Crystal  Symmetry  Method  Formation energy per atom [eV atom⁻¹]
C₆N₆Ni₂Ru  P3̄1m  r²SCAN  0.24
BHoMoS  P6₃mc  GGA-PBE  -0.66
intermetallic MoRe  Pm3̄m  GGA-PBE  0.10
calcium manganese arsenide (Ca₂MnAs₂)  Cmc2₁  r²SCAN  -1.17